Calculated properties

## PtTe (platinum telluride) (P42/m), (121) slab
r²SCAN+rVV10 results
specific surface energy: 0.93 J/m2

## (110) D022 NbAl3 surface (I4/mmm)
r2SCAN results
specific surface energy: 2.06 J/m2

## NdMnO3 (Pnma), (100) surface
r2SCAN results
specific surface energy: 1.09 J/m2

## CsMoN2 (cesium molybdenum nitride) (Pbcm), (110) slab
r2SCAN results
specific surface energy: 0.59 J/m2

## La4Ga6O15 (lanthanum gallium oxide) (Ima2), (101) slab
r2SCAN results
specific surface energy: 1.17 J/m2

## La3InO6 (Cmc21), (221) surface
r2SCAN results
specific surface energy: 0.93 J/m2

## Mg8Hg3BeS12 (magnesium mercury beryllium sulfide) (P1), (11-1) slab
r2SCAN results
specific surface energy: 0.53 J/m2

## (11-21) WC-type CrC surface (P-6m2), nonmagnetic calculation
r2SCAN results
specific surface energy: 3.35 J/m2

## Ga4SnC4 (gallium tin carbide) (P63mc), (10-10) slab
r2SCAN results
specific surface energy: 1.32 J/m2

## Sc-Cu-Zn compound ScCuZn (Amm2), (001) slab
r2SCAN results
specific surface energy: 1.42 J/m2

## (201) β-NbPt3 surface
r2SCAN results
specific surface energy: 2.17 J/m2

## (210) NaCl-type SnTe surface
r²SCAN+rVV10 results
specific surface energy: 0.39 J/m2